Calculated properties

Compound & Space group & System & Functional & Theoretical band gap [eV] \\
\hline
BaO6RuSrTi & F-43m & - & HSE06 & 0.00 \\
SrCa2Cu9 & C2/m & (100) surface, 12.6 Å film & HISS & 0.00 \\
Cl2H2KV & P4/mmm & - & N12 & 0.00 \\
As4S5Te & Cm & - & HSE06+D3 & 1.23 \\
Hf2TiN & Immm & (010) surface, 8.1 Å film & r2SCAN+SOC & 0.00 \\
Pt2Sn3 & R-3c & (11-20) surface, 10.2 Å film & PBEsol & 0.00 \\
(010) Hf3In2PdPt2Zn surface & Amm2 & 19.3 Å thick & OFR2 & 0.00 \\
(001) calcium hexafluorotitanate surface & Fm-3m & 16.5 Å thick & SOGGA & 4.74 \\